Computed values

the [Pb(C₃H₃O₄)(H₂O)₃]⁺ cation in water (seesaw, singlet, ligand bound by 1 carboxyl O, protonated at carboxyl O; ligand, in any protonation state: malonate) was studied in B3LYP-D4/C-PCM with 12 explicit outer waters, where its mean bond length from Pb to the ligand's carboxyl O equals 2.408 Å, its mean bond length from Pb to water equals 2.538 Å, its number of hydrogen bonds donated to the outer waters equals 6 and its number of hydrogen bonds accepted from the outer waters equals 5.